Simulation summary

Calculations on an O atom (bonded to 1 In and 2 Zn at 1.82 to 2.14 Å) in amorphous InGaZnO4 with a low mass density of 5.53 g cm⁻³ (sample 2, generated by quenching, no defect introduced) with r2SCAN (remark: such values missed their lab check; a learned potential made the glass) yield a NQCC C_Q for ¹⁷O of 4.49 MHz and a quadrupolar asymmetry parameter ηQ of 0.39.